First-principles data

harmonic transition-state theory on RPBE//rev-vdW-DF2 run on the reaction MoO2Cl2* → MoO2Cl* + Cl* on Mo(321) precovered with 10.8 O per nm², 1.11 nm² cell (remark: the layer rearranges into a higher form than its reference, and a lower one may exist; may be too fast, as any rise to the separated fragments isn't counted; further bonds break past the saddle) finished: log10 of the reactive sticking probability at 300 °C, assuming no blocking by the layer = -4.2
harmonic transition-state theory on r2SCAN+rVV10//rev-vdW-DF2 run on reaction HCOOH* → HCO* + OH* on Ru(10-15) precovered with 0.6 cymene per nm², 1.69 nm² cell, cymene: p-cymene (remark: the same calculation in rev-vdW-DF2 missed its lab check on clean surfaces' barriers; the search may have missed a lower arrangement of the layer; any barrier to entering the layer is left out) finished: log10 of the reactive sticking probability at 300 °C, assuming no blocking by the layer = 0.0